{"formula": "A15 V3Ir", "sg": "Pm-3n", "case": "neutral Ir vacancy, Ir-rich", "xc": "DFT-r2SCAN", "E_form [eV]": 5.80}
{"formula": "β-gallium(III) oxide", "sg": "C2/m, #12", "case": "Al_{Ga}", "xc": "DFT-HSE06", "net spin moment at charge 0 [μ_B]": 0}